Simulation summary

Task: estimate the r²SCAN result for HgAgF3 (R3c).
Answer: ΔH_f -1.4 eV/atom

Task: estimate the r²SCAN result for Ga2Pd3Sr3 (Pnma).
Answer: cell volume per atom 24 Å³ per atom

Experimentally, GaN (P63mc) has a band gap of 3.4 eV (wurtzite, at Γ).
Task: estimate the HSE06, with r2SCAN's spin-orbit correction result for GaN.
Answer: calculated cell absorber E_g 3.20 eV

Q: What does r²SCAN give for the (102) surface of ScSbTe3 (Pnma) (remark: may be polar)?
A: The E_surf is 0.2 J m⁻².